crystal; space group; system; theory; calculated electronic band gap [eV]
ScAg2; I4/mmm; on the lattice of ScCu2; revTPSS; 0.00
Sn2GeSiO8; P2/m, #10; +0.75% (001) biaxial strain; r2SCAN+D3(BJ); 1.76